{"formula": "Rh₂AuIn₂", "sg": "P4/mbm", "xc": "DFT (r2SCAN)", "Im ε_inter at ħω = 0.5 eV": 57, "Im ε_inter at ħω = 0.75 eV": 42, "Im ε_inter at ħω = 1 eV": 29, "Im ε_inter at ħω = 1.25 eV": 24, "Im ε_inter at ħω = 1.5 eV": 23, "Im ε_inter at ħω = 2 eV": 15}
{"formula": "Ta₆CrRh", "sg": "I4/mmm", "xc": "DFT (r2SCAN)", "Im ε_inter at ħω = 3 eV": 17, "Im ε_inter at ħω = 5 eV": 12}
{"formula": "Ta₅CrRu₄", "sg": "P4/mmm", "xc": "DFT (r2SCAN)", "Im ε_inter at ħω = 0.5 eV": 58, "Im ε_inter at ħω = 0.75 eV": 53, "Im ε_inter at ħω = 1 eV": 43, "Im ε_inter at ħω = 1.25 eV": 33, "Im ε_inter at ħω = 1.5 eV": 29, "Im ε_inter at ħω = 2 eV": 26}
{"formula": "Cu₇Zn", "sg": "Fm-3m", "xc": "DFT (r2SCAN)", "Im ε_inter at ħω = 3 eV": 6.5, "Im ε_inter at ħω = 5 eV": 6.9}
{"formula": "MnCoPt₂", "sg": "P4/mmm", "xc": "DFT (r2SCAN)", "Im ε_inter at ħω = 3 eV": 17, "Im ε_inter at ħω = 5 eV": 6.4}
{"formula": "Sr₂ScZn₃Sn₄", "sg": "P-4m2", "xc": "DFT (r2SCAN)", "Im ε_inter at ħω = 3 eV": 18, "Im ε_inter at ħω = 5 eV": 5.7}
{"formula": "Ni₂Au₂In", "sg": "Imma", "xc": "DFT (r2SCAN)", "Im ε_inter at ħω = 0.5 eV": 58, "Im ε_inter at ħω = 0.75 eV": 37, "Im ε_inter at ħω = 1 eV": 36, "Im ε_inter at ħω = 1.25 eV": 25, "Im ε_inter at ħω = 1.5 eV": 20, "Im ε_inter at ħω = 2 eV": 16}
{"formula": "Ti₂Pd₉Cu", "sg": "P4/mmm", "xc": "DFT (r2SCAN)", "Im ε_inter at ħω = 3 eV": 21, "Im ε_inter at ħω = 5 eV": 5.9}
{"formula": "Fe₂Rh₃Al", "sg": "Cmmm", "xc": "DFT (r2SCAN)", "Im ε_inter at ħω = 3 eV": 22, "Im ε_inter at ħω = 5 eV": 6.4}
{"formula": "Y₃InO", "sg": "P4/nmm", "xc": "DFT (r2SCAN)", "Im ε_inter at ħω = 0.5 eV": 33, "Im ε_inter at ħω = 0.75 eV": 29, "Im ε_inter at ħω = 1 eV": 27, "Im ε_inter at ħω = 1.25 eV": 25, "Im ε_inter at ħω = 1.5 eV": 27, "Im ε_inter at ħω = 2 eV": 16}
{"formula": "La₂Zn₄Ga₃Sn", "sg": "P-4m2", "xc": "DFT (r2SCAN)", "Im ε_inter at ħω = 0.5 eV": 70, "Im ε_inter at ħω = 0.75 eV": 45, "Im ε_inter at ħω = 1 eV": 30, "Im ε_inter at ħω = 1.25 eV": 27, "Im ε_inter at ħω = 1.5 eV": 26, "Im ε_inter at ħω = 2 eV": 27}
{"formula": "Ta2CN", "sg": "P4/mmm", "xc": "DFT (r2SCAN)", "Im ε_inter at ħω = 0.5 eV": 61, "Im ε_inter at ħω = 0.75 eV": 39, "Im ε_inter at ħω = 1 eV": 23, "Im ε_inter at ħω = 1.25 eV": 19, "Im ε_inter at ħω = 1.5 eV": 17, "Im ε_inter at ħω = 2 eV": 7.2}